Simulation summary

Bi1 Mg1 Rb1 (P4/nmm, no. 129), substitutional selenium impurity at the bismuth site, site fraction 1/8 / DFT-r2SCAN / ΔE_sub: -0.5 eV
stannite Cu2ZnSiTe4 (I-42m, no. 121), substitutional lead impurity at the copper site, site fraction 1/8 / DFT-r2SCAN / ΔE_sub: 1.8 eV